crystal & symmetry & system & method & remark & result \\
\hline
tetragonal Mn7Ru & I4/mmm & - & DFT-PBEsol & not the ground state; doubtful & reflectance at 589 nm 66.42 %; refractive index at 589 nm 3.764; extinction coefficient at 589 nm 4.705; refractive index at 193 nm 0.739; extinction coefficient at 193 nm 2.389 \\
hexagonal HfPdGa & P-62m & - & MACE-MPA-0 (machine-learned potential) & doubtful: it relaxed to a cell whose proportions differ from the given one's by over 8%; without LO-TO splitting & highest zone-center phonon frequency 201 cm⁻¹ \\
tetragonal Li2MnGeSe4 & I-42m & spins parallel & DFT-r2SCAN & - & volume 23.8 Å³ per atom \\
Cs2PdTeO6 & P-3m1 & - & DFT-PBEsol & without LO-TO splitting & highest zone-center phonon frequency 675 cm⁻¹ \\